DFT results

[ωB97X-D3(BJ)] product complex of the gas-phase protolysis NiCp(NO) + CH3OH → Ni(CH3O)(NO) + CpH, singlet (remark: spin-contaminated): interatomic distance R(Ni-C) for the bond cleaved during the reaction = 2.39 Å, MBO of the Ni–C bond that breaks in the reaction = 0.46, interatomic distance R(H-O) for the bond cleaved during the reaction = 2.19 Å, MBO of the H–O bond that breaks in the reaction = 0.03, nickel–oxygen distance for the bond that the reaction forms = 1.80 Å, Mayer bond order for the nickel–oxygen bond established in the course of the reaction = 0.82